Calculated properties

r2SCAN+rVV10 predicts that the band of the Mo-H stretch of MoH bonded to three Cl and O (one mode per cell) at the reacting site after the step O-MoCl4* + SiH4 → O-MoHCl3* + SiH3Cl (earlier: MoCl5 binds at O-H and loses Cl as HCl) on low-cristobalite SiO$_2$(101) (single-silanol coverage: 4.9 nm⁻²) (cell area 1.6 nm²) (remark: the product may have lower forms) has an average bond length for the stretching mode of 1.663 Å.